First-principles data

Si(100)-(2×1) with 0.5 ML OH and 0.5 ML H (one of each on every dimer, OH all on one side of the row), band of the antisymmetric Mo-O stretch of O bonded to Mo (one mode per cell) at the reacting site after the step O-H* + MoO2Cl2 → O-MoO2Cl* + HCl, 1.2 nm² cell
functional: GGA-PBEsol
remark: not checked against measurements; the product may have lower forms
out-of-plane IR intensity per cell: 82 km/mol